Computed values

crystal, symmetry, method, mean atomic volume [Å^3/atom]
FeNi5Pd6, No. 10, r2SCAN, 13.1
RhIrZn4Si2, P-6m2, r2SCAN, 14.6
Li2AgMnCl6, No. 1, r2SCAN+U, 20.8
C16H24N2NiO10S2, No. 2, r2SCAN+rVV10, 9.3
Ag(BF4)2, C2/m, r2SCAN+rVV10, 11.4
Rb2SrV4O12, No. 125, r2SCAN, 17.7
Pd6Ge2S, No. 189, r2SCAN, 15.0
ScAu3Al2, No. 194, r2SCAN, 17.6
ZrFe6Al6, No. 71, r2SCAN, 13.7
Ba7Pt3, No. 186, r2SCAN, 40.3
Ag2SbPS4, Cm, r2SCAN, 23.3
KInSiSe3, No. 2, r2SCAN+rVV10, 29.0
Ca7CrN6, Pbcn, r2SCAN, 15.6
ordered Ba0.5Ca0.5Ag2In, No. 166, r2SCAN, 26.0
K2Ni2Mo3O12, No. 14, r2SCAN+U, 15.4
Rb2HfI2Cl4, No. 139, r2SCAN+rVV10, 33.3